Task: estimate the DFT-PBEsol result for the (10-10) face of hexagonal AlIrLu (space group #189) (slab thickness = 12.0 Å).
Answer: average DOS within approximately ±0.2 eV of the Fermi level 0.718 states/eV per atom

Q: What does HSEsol give for the (100) face of tetragonal TiLaSb2 (space group #129) (slab thickness = 12.7 Å)?
A: The average DOS within approximately ±0.2 eV of the Fermi level is 0.688 states/eV per atom.

Q: What does mBEEF give for HfAuIn (space group Cmcm)?
A: The average DOS within approximately ±0.2 eV of the Fermi level is 0.370 states/eV per atom.

Q: What does r2SCAN+D3(BJ) give for the (110) face of tetragonal Au3Zr2Mg (space group #123) (slab thickness = 8.7 Å)?
A: The average DOS within approximately ±0.2 eV of the Fermi level is 0.881 states/eV per atom.